Simulation summary

Q: What does r2SCAN-L give for a neutral Ir-on-Zr antisite in ZrIr2Pd in P4/mmm (32-atom supercell)?
A: The average DOS within approximately ±0.4 eV of the Fermi level is 0.887 states/eV per atom.

Q: What does PBEsol give for a neutral N self-interstitial in Zr4BN2 in P21/m (28-atom supercell) (remark: doubtful: it relaxed to a cell whose proportions differ from the given one's by over 8%)?
A: The average DOS within approximately ±0.4 eV of the Fermi level is 0.398 states/eV per atom.